PBE0 run on aluminium nitride, Hf_{Al} finished: (0/+) donor level above the valence band = 5.32 eV, (-/0) acceptor level above the valence band = 5.83 eV
HSE run on Sr2ZnSi2O7 (P-421m), N on O's site, site 2c at 0 0.5 0.84 (remark: further charges may be stable) finished: (-/0) acceptor level above the valence band = 2.06 eV, (-/0) acceptor level below the conduction band = 3.75 eV
HSE run on tetragonal double perovskite Sr2GaSbO6, V_{Ga} finished: (+/3+) transition level above the valence band = 0.72 eV, (+/3+) transition level below the conduction band = 2.51 eV, (0/+) donor level above the valence band = 1.11 eV, (0/+) donor level below the conduction band = 2.12 eV
r2SCAN with HSE06 band edges run on cubic trisilicon tetranitride, Si_{i}, growth conditions most conducive to defect formation finished: E_form (EF at midgap) = 7.88 eV
r2SCAN+rVV10 with HSE06 band edges run on C5H5AgClN3O3 (P21212, No. 18), F_{O}, equilibrated with the material's decomposition phases, lattice site 4c (0.13, 0.4, 0.53) finished: formation energy (charge +1, Fermi level at VBM) = 0.52 eV, formation energy (charge 0, Fermi level at VBM) = 0.76 eV, formation energy (charge -1, Fermi level at VBM) = 1.99 eV
r2SCAN with HSE06 band edges run on perovskite SrHfS3 (Pnma), interstitial S, in the growth that favours it most (remark: further charges may be stable) finished: formation energy (charge -2, Fermi level at VBM) = 5.63 eV
r²SCAN run on MgSn2O3(101) (Pnma, No. 62), outermost layer Sn, subsurface O finished: surface relaxation Δz of the outer Sn atoms (relative to the slab center, outward positive) = 0.08 angstrom
HSE run on hafnium zirconate (Pc, No. 7), Ga_{Hf}–Al_{Zr}, ordered alloy structure finished: binding energy Eb (energy released on pairing) for (Al_{Zr}–Ga_{Hf})[2-] formed from Al_{Zr}[-] + Ga_{Hf}[-] = 0.14 eV
r2SCAN with HSE06 band edges run on zircon-type scandium orthophosphate (I41/amd, No. 141), Li_{i}, growth conditions most conducive to defect formation (remark: further charges may be stable) finished: formation energy (charge +1, Fermi level at VBM) = -2.71 eV, formation energy (charge 0, Fermi level at VBM) = 2.73 eV
r²SCAN run on hexagonal divanadium nitride, dilute Cu solute (remark: it replaces V; with a chemical potential of -0.57 eV for the replaced atom) finished: solution energy E_sol (elemental solute reference) = 2.20 eV
HSE run on cesium tetrafluoroantimonate (Pbam, No. 55), Ba_{Cs}, Wyckoff site 4h, x = 0.14, y = 0.76, z = 0.5 finished: (-/+) transition level above the valence band = 4.36 eV, (-/+) transition level below the conduction band = 1.48 eV
HSE run on bismuth(III) selenite (P21/c, No. 14), N_{O}, 4e site (0.49, 0.03, 0.3) finished: (0/+) donor level above the valence band = 0.61 eV, (0/+) donor level below the conduction band = 4.16 eV, (-/0) acceptor level above the valence band = 1.49 eV, (-/0) acceptor level below the conduction band = 3.29 eV
HSE run on BaGa(BO3)F2(10-12) (P63/m, No. 176), outermost layer F (out of OF), subsurface O (out of OF) and F, from the bulk band edges finished: valence band maximum below the vacuum level = 9.0 eV
r²SCAN run on RhGa3 (P42/mnm, No. 136), Ga and Rh on each other's sites, charge: 0 finished: energy required to interchange two atoms on nearby lattice sites = 0.97 eV
r²SCAN run on bandylite (Cu[B(OH)4]Cl), (102) slab, outermost layer Cl (out of Cu2O2H2Cl2), subsurface H (out of OH), O (out of BO), half a layer of H, half a layer of H, O, B (out of BO), O (out of OH), Cu2O2H2Cl (out of Cu2O2H2Cl2) and OH finished: surface relaxation Δz of the outer Cl atoms (relative to the slab center, outward positive) = -0.55 angstrom
r²SCAN run on AlP0.369As0.631 (F-43m), random alloy finished: enthalpy of mixing = 4.7 meV/atom, alloy interaction parameter = 0.040 eV per shared site, theoretical density = 3.24 g/cm³, excess volume relative to Vegard's law = -0.1 %
HSE run on tetragonal lead titanium oxide, N_{O}, direct coordinates 0.5 0 0.35, Wyckoff symbol 2c finished: (2+/3+) triple donor level above the valence band = 0.34 eV, (2+/3+) triple donor level below the conduction band = 2.78 eV
r2SCAN+rVV10 with HSE06 band edges run on (benzene)tricarbonylchromium (P21/m, No. 11), V_{H}, 4f site at (0.47, 0.14, 0.86) finished: number of singly occupied orbitals in the 0 charge state = 1, number of singly occupied orbitals in the -1 charge state = 0.00
r²SCAN run on InAlN2(100) (Pmc21, No. 26), outermost layer AlN, subsurface InN, from the bulk band edges finished: valence band maximum below the vacuum level = 6.1 eV
r2SCAN with HSE06 band edges run on Mg2CdZnS4 (I-42m, No. 121), Al_{Zn}, growth conditions most conducive to defect formation finished: E_form (EF at midgap) = -0.59 eV
r²SCAN run on orthorhombic MnAl6, dilute Ru solute (remark: it replaces Mn; with a chemical potential of -0.93 eV for the replaced atom) finished: solution energy E_sol (elemental solute reference) = -2.57 eV
r2SCAN+rVV10 with HSE06 band edges run on Li2In2SiSe6 (Cc), Cr on Li's site, site 4a at 0 0.1 0 finished: free-to-bound emission linewidth at 300 K (hole capture in charge state 0) = 0.28 eV
r2SCAN with HSE06 band edges run on ZnZrNb2O8 (P2) finished: p-type doping limit above the VBM = 2.40 eV
r²SCAN run on MnCo4Ge6(101) (I-42m, No. 121), outermost layer half a layer of MnGe, subsurface Ge finished: surface relaxation Δz of the outer Ge atoms (relative to the slab center, outward positive) = -0.26 angstrom, surface relaxation Δz of the outer Mn atoms (relative to the slab center, outward positive) = -0.25 angstrom